Formula	Symmetry	Method	net magnetic moment μ [μB per atom]
Ni1 Tc3	P63/mmc	r²SCAN	0.00